Formula	Symmetry	System	Theory	Remark	Result
NiAs-type nickel(II) sulfide	-	(11-20) face, 6.8 Å film	GGA-PBE	-	work function 4.9 eV
monoclinic Mo2S6W	Cm	neutral V(S) defect (site 4 of 6), 27-atom cell, from the pure elements	PET-OMAD-S+D3(BJ) (machine-learned potential)	-	formation energy 3.3 eV
GaP	P3m1	Si substituting for P, 1 in 18	GGA-PBE	doubtful	substitution energy 1.7 eV
orthorhombic Sb2S3 (antimony trisulfide)	Pnma	two-dimensional (2D) nanosheet, 1 layer	PBE+D3(BJ)	doubtful	hole mass (harmonic mean over directions) 2.309 m_e
orthorhombic AlAs2Ga2P	Imm2	neutral P(As) defect, 30-atom cell, from the pure elements	GGA-PBEsol	-	formation energy -0.2 eV
orthorhombic ordered Hf0.5Ti1.5N	Amm2	-	PET-OMAD-S (machine-learned potential)	-	volume 13 Å³ per atom
ordered CrI0.5Cl2.5	-	two-dimensional (2D) nanosheet	r²SCAN	-	magnetic moment 0.8 μB per atom
GeSiC	C2/m	(010) surface, 3.4 Å film	SevenNet-0 (machine-learned potential)	-	surface energy 0.5 J/m²
rhombohedral F2HLi	R-3m	S(F) defect, 1 in 16	GGA-PBE	-	substitution energy 6.4 eV
2H-silicon carbide	P63mc	neutral Li(i) defect, under +1.5% of biaxial strain in the (0001) plane, 36-atom cell, C-rich	PET-OMAD-S (machine-learned potential)	-	formation energy 1.0 eV
tetragonal AuPt	P4/mmm	In(Au) defect (next to 8 Au and 4 Pt), 1 in 12	GGA-PBEsol	doubtful	density of states within about 0.4 eV of the Fermi level 0.844 states/eV per atom
hexagonal Co3Si	P63/mmc	-	r²SCAN	-	density of states within about 0.4 eV of the Fermi level 1.055 states/eV per atom
rhombohedral ordered NaTa0.5Nb0.5O3	R-3	-	MACE-MPA-0 (machine-learned potential)	-	volume 12 Å³ per atom
rhombohedral AlMgO4Sc	R3m	neutral Sc(i) defect, under +0.5% of biaxial strain in the (0001) plane (on the ordered crystal's own axes), 28-atom cell	LDA	doubtful	net spin moment of the cell 0.189 μB; largest spin moment on one atom 0.097 μB
Mo2SBr2	Cmcm	neutral Mo interstitial, 30-atom cell	r2SCAN+rVV10	-	largest shift of a host atom 0.352 Å
ZrVP	Pnma	(100) surface, 9.8 Å film	GGA-PBE	doubtful: it includes the strain energy of another functional's geometry	surface energy 2.3 J/m²
rhombohedral PtRh	R-3m	(11-20) face, 6.8 Å film	GGA-PBEsol	-	mean distance to the nearest neighbour 2.610 Å; distance between the film's outermost nuclei 5.289 Å; shortest distance between two atoms 2.566 Å
GeYSbTe4	-	sheet	GGA-PBE	doubtful	electron affinity 5.3 eV
monoclinic ordered In0.25Ga0.25Al0.5N	Cm	(010) face, 6.5 Å film	PBE0@PBE	-	calculated band gap 3.4 eV
ZnSnPAs	Pmm2	Cd substituting for Zn, 1 in 8	PW91	doubtful: it includes the strain energy of another functional's geometry	substitution energy 0.4 eV
Cu6TeS2Se3	P3m1	-	GGA-PBEsol	-	formation energy -0.1 eV per atom
monoclinic KSbSe2	P2/c	(001) face, 18.8 Å film	PET-OMat-S+D3(BJ) (machine-learned potential)	-	surface energy 0.3 J/m²
trigonal ordered Al0.25Ga0.75N	P3m1	neutral V(Ga) defect (site 2 of 3), 32-atom cell, from the pure elements	PET-OMat-S (machine-learned potential)	-	formation energy 6.9 eV
YAlO3	R-3c	-	GGA-PBEsol	-	electron effective mass 1.11 electron masses
orthorhombic CdCu2S2SnTe2	Fmm2	Ga(Cd) defect, 20% Ga	r2SCAN+rVV10	-	calculated gap between filled and empty levels 0.000 eV
tetragonal Fe2NiPt	P4/mmm	-	GGA-PBEsol	-	density of states within about 0.4 eV of the Fermi level 0.752 states/eV per atom; spin polarisation near the Fermi level -32.14 %; largest spin moment on one atom 2.787 μB; shear modulus (Hill average) 105.2 GPa; Young's modulus (Hill average) 271.7 GPa; elastic constant C11 291.2 GPa
C	R-3	(10-11) surface, 7.1 Å film, hydrogen-capped	r²SCAN	-	electron affinity 0.7 eV
cubic CoCuFe4O8	F-43m	-	GGA-PBE	doubtful: it includes the strain energy of another functional's geometry	energy of mixing from CuFe2O4 and CoFe2O4 in the I41/amd structure -5.226 meV/atom
In3P2As	P3m1	neutral As vacancy, 24-atom cell	GGA-PBEsol	doubtful: the moment doesn't fit the electron count, so bands are partly filled on this k-mesh	net spin moment of the cell 0.555 μB; largest spin moment on one atom 0.031 μB
rhombohedral CaN2ScTl	R3m	(11-20) face, 5.1 Å film	GGA-PBEsol	-	ionization energy 3.7 eV
Sr4HgCdGe2	R-3m	neutral Sr vacancy (next to 1 Cd, 4 Ge and 3 Hg), 32-atom cell	GGA-PBEsol	-	mean outward shift of the defect site's first shell of neighbours -0.574 Å; largest shift of a host atom 3.199 Å
scheelite-type lutetium orthovanadate	-	-	GGA-PBE	-	formation energy -3.0 eV per atom